BiBaLi (space group P63/mmc, #194) was studied in r²SCAN+rVV10, where its ΔHf equals -1.03 eV per atom.

NiLiPO4 (space group Cmcm, #63) was studied in r²SCAN+U, where its average spin moment per Ni atom including induced moments equals 2 Bohr magnetons.

ZnCu2La8 (space group C2/m, #12) was studied in r²SCAN, where its La 5d partial density of states at the Fermi level per eV per La atom equals 0.95, its La 4f partial density of states at the Fermi level per eV per La atom equals 0.11, its Cu 3d partial density of states at the Fermi level per eV per Cu atom equals 0.099 and its Zn 3d partial density of states at the Fermi level per eV per Zn atom equals 0.018.

Within r²SCAN, InPdGd (space group P-62m, #189) is found to have a Bader volume averaged over Gd sites of 18.4 Å3, a Bader volume averaged over Pd sites of 24.7 Å3 and a Bader volume averaged over In sites of 23.5 Å3.

Within r²SCAN, ZrMnMgS4 (space group Imma, #74) is found to have a mean Bader charge on magnesium atoms of 1.68 e, a mean Bader charge on manganese atoms of 1.31 e, a mean Bader charge on zirconium atoms of 2.24 e and a mean Bader charge on sulfur atoms of -1.31 e.

Within r²SCAN, IrNi3Zr4 (space group Pmm2, #25) is found to have an Im ε_inter at ħω = 3 eV of 17 and an Im ε_inter at ħω = 5 eV of 11.

Rh2Co (space group P-3m1, #164) was studied in r²SCAN, where its per-atom electron population of the occupied Co(3d) states equals 7.6, its occupied Co 3d band center relative to the Fermi level equals -2.96 eV, its per-atom electron population of the occupied Rh(4d) states equals 8.2 and its occupied Rh 4d band center relative to the Fermi level equals -3.03 eV.

Within r²SCAN+rVV10 shifted to the HSE06 gap, Cs4SiS4 (space group P42/nmc, #137) is found to have a refractive index at 589 nm (E ⊥ c) of 1.96 and a nc(589 nm) of 1.95.